Calculated properties

r2SCAN+rVV10 predicts that SrZnAsI (R-3m) has an energy spacing of the two uppermost valence bands of 0.00 eV.

r2SCAN+rVV10 gives CaGeSe2 (Pmn21) an energy spacing of the two uppermost valence bands of 0.16 eV.

DFT-r2SCAN gives NaY(BH4)4 (C2221) an energy spacing of the two uppermost valence bands of 0.00 eV.

r2SCAN+rVV10 gives Ba3Mg2Cu2Sb4 (P-3m1) an energy spacing of the two uppermost valence bands of 0.00 eV.

r2SCAN+rVV10 gives Cu4HfTe4 (I-42m) an energy spacing of the two uppermost valence bands of 0.00 eV.

DFT-r2SCAN gives Ba7Sr5W4N16 (P21) an energy spacing of the two uppermost valence bands of 0.00 eV.

DFT-r2SCAN gives Ca2SnO4 (Cmce) an energy spacing of the two uppermost valence bands of 0.00 eV.

DFT-r2SCAN predicts that Mg2Zr5O12 (P-1) has an energy spacing of the two uppermost valence bands of 0.00 eV.

DFT-r2SCAN gives Pr3SiN3Se2 (R-3) an energy spacing of the two uppermost valence bands of 0.00 eV.

r2SCAN+rVV10 predicts that SrAgSeBr (R-3m) has an energy spacing of the two uppermost valence bands of 0.00 eV.

DFT-r2SCAN predicts that RbSr2NpO6 (P21/c) has an energy spacing of the two uppermost valence bands of 0.00 eV.

r2SCAN+rVV10 gives C7H5NO5Sr (P-1) an energy spacing of the two uppermost valence bands of 0.00 eV.